Simulation summary

At the r²SCAN level, LiPdH [P4/mmm] shows an enthalpy of formation of -0.40 eV atom⁻¹.

At the r²SCAN level, LiRaH<sub>3</sub> [Pm-3m, #221] shows a volume of 13.9 A^3/atom.

At the HSE level, GeMoO<sub>4</sub> [I4<sub>1</sub>/a, #88] shows a theoretical min. direct gap of 2.85 eV.

According to GGA-PBEsol, NaTi2O2N [P-3m1] has a room-temperature resistivity of 55.3 micro-ohm cm.

At the r²SCAN level, LaYCF [R3m, #160] shows an enthalpy of formation of -1.70 eV atom⁻¹.

At the r2SCAN+rVV10 level, BaCuSi<sub>2</sub>As<sub>3</sub> [P2<sub>1</sub>/m, #11] shows an electron effective mass for density of states calculations of 0.28 mₑ, an electron effective mass in the lightest direction of 0.19 mₑ, a maximum directional electron effective mass of 0.50 mₑ, a splitting between the lowest and next conduction bands at the conduction band minimum of 0.72 eV, a m*<sub>DOS</sub>,h of 1.24 mₑ and a hole effective mass in the lightest direction of 0.31 mₑ.

At the r2SCAN+rVV10 level, BaCoRuP<sub>2</sub> [I-4m2, #119] shows an enthalpy of formation of -0.97 eV atom⁻¹.

At the r2SCAN+rVV10 level, Zn<sub>2</sub>(NH<sub>2</sub>)Cl<sub>3</sub> [C2, #5] shows a modulus of elasticity in shear of 11.4 GPa and a Young modulus of 29 GPa.